First-principles data

Mg$_{8}$Ca$_{3}$Sr (R3m, #160) by r2SCAN => formation energy -0.12 eV per atom
Ta$_{2}$CrZn$_{2}$O$_{8}$ (C2/c, #15) by r²SCAN+U => formation energy -2.54 eV per atom
ZnKBP$_{2}$O$_{8}$ (C2/c, #15) by r2SCAN => formation energy -2.41 eV per atom
Re$_{3}$Nd$_{2}$B$_{6}$ (C2/c, #15) by r2SCAN => formation energy -0.50 eV per atom
SnS$_{2}$ (Ibam, #72) by r²SCAN+rVV10 => formation energy -0.36 eV per atom [measured: SnS2 (P-3m1): formation enthalpy -167.4 kJ/mol, or -0.5783 eV/atom (298 K)]
FePd6Cu2 (C2/m) by r2SCAN => formation energy -0.12 eV per atom
BaLa2Te3 (Immm) by r²SCAN+rVV10 => formation energy -1.89 eV per atom
RhRb$_{2}$I$_{2}$Br$_{4}$ (Fmmm, #69) by r²SCAN+rVV10 => formation energy -1.06 eV per atom
alpha-CsB$_{5}$O$_{8}$ by r2SCAN => formation energy -2.59 eV per atom
AgNa$_{2}$PS$_{4}$ (Pmn2$_{1}$, #31) by r2SCAN => formation energy -0.76 eV per atom
SnGaPd$_{6}$ (P4/mmm, #123) by r2SCAN => formation energy -0.47 eV per atom
V$_{2}$TbK$_{2}$RbO$_{8}$ (P$\bar{3}$m1, #164) by r2SCAN => formation energy -2.81 eV per atom
W$_{2}$NaK$_{3}$O$_{8}$ (C2/c, #15) by r2SCAN => formation energy -2.36 eV per atom
Al$_{6}$Zn$_{2}$Sr (P4/mmm, #123) by r2SCAN => formation energy -0.13 eV per atom
V$_{4}$O$_{3}$F$_{9}$ (P1, #1) by r²SCAN+U => formation energy -2.96 eV per atom
Bi$_{3}$Se$_{3}$S (P2$_{1}$/m, #11) by r²SCAN+rVV10 => formation energy -0.32 eV per atom